Computed values

## NaH2PO2 (#12)
r²SCAN+rVV10 results
energy above hull: 79 meV/atom
cohesive energy: 3.91 eV/atom
density: 1.73 g/cm³

## CsErNb6Br18 (P-31c)
r²SCAN+rVV10 shifted to the HSE06 gap results
remark: 4f levels left out
calculated onset above band gap: 0.00 eV
onset of direct absorption at 10 per μm: 1.41 eV
direct absorption at 589 nm: 0.00 per μm
efficiency of an ideal solar cell 0.5 μm thick by direct absorption: 24.8 %

## CuIn5Te8 (#5)
r²SCAN+rVV10 results
mean Bader basin volume (Cu): 17.3 Å³
mean Bader basin volume (In): 24.6 Å³
mean Bader basin volume (Te): 41.9 Å³

## SrAl2SiS6 (#15)
r²SCAN+rVV10 shifted to the HSE06 gap results
onset of direct absorption at 1 per μm: 4.47 eV
calculated onset above band gap: 0.52 eV
onset of direct absorption at 10 per μm: 4.71 eV
direct absorption at 589 nm: 0.00 per μm
efficiency of an ideal solar cell 0.5 μm thick by direct absorption: 0.0 %